Q: What does PBEsol give for the Σ9 (110) twist grain boundary in fcc Cu (remark: the same calculation in r2SCAN missed its lab check)?
A: The interfacial energy of the grain boundary is 1.102 J/m2.

Task: estimate the r2SCAN result for the Σ17(223)[1-10] STGB in fcc Ir (remark: this method missed its lab check).
Answer: specific grain boundary energy 1.417 J/m2 and interfacial excess volume per unit area 0.20 Å